According to PBE, Al8C3Sn3 (space group C2/m) (P = 5 GPa) (remark: doubtful) has a D(E) averaged from about 0.4 eV below to about 0.4 eV above E_F of 0.251 states/eV per atom.

According to PBEsol, Li8VO6 (space group R-3) (remark: doubtful) has a D(E) averaged from about 0.4 eV below to about 0.4 eV above E_F of 0.241 states/eV per atom and a spin polarization P close to the Fermi level of 99.58 %.

According to r²SCAN, CsBa2 (space group P63/mmc) has a D(E) averaged from about 0.4 eV below to about 0.4 eV above E_F of 1.420 states/eV per atom.

At the PBE level, LiInIr4O8 (space group F-43m) shows a D(E) averaged from about 0.4 eV below to about 0.4 eV above E_F of 0.305 states/eV per atom.

According to PBE, NdLaCo10 (space group Pmmm) ((100) biaxial strain, ε = -1.5%) has a D(E) averaged from about 0.4 eV below to about 0.4 eV above E_F of 1.740 states/eV per atom, a largest single-site spin moment (m_max) of 2.619 μ_B, an E_strained − E_unstrained of -26.73 meV/atom and an avg. in-plane stress (+ = tension) of -3.699 GPa.

At the r²SCAN level, Zr2TaCo2Si3 (space group Cmc21) ((001) biaxial strain, ε = +0.8%) shows a D(E) averaged from about 0.4 eV below to about 0.4 eV above E_F of 0.598 states/eV per atom.

According to PBE, W2GeSi3 (space group C2/m) (+1% uniaxial strain along [100]) has a D(E) averaged from about 0.4 eV below to about 0.4 eV above E_F of 0.165 states/eV per atom.

According to PBE, Ta2W2Se5Te3 (space group P3m1) (remark: doubtful) has a D(E) averaged from about 0.4 eV below to about 0.4 eV above E_F of 0.439 states/eV per atom.